Simulation summary

Within PBEsol, cubic Sc6MgCdC2 (Fm-3m) (biaxial ε∥ = +3%, (001) plane) is found to have a calculated bandgap of 0.00 eV.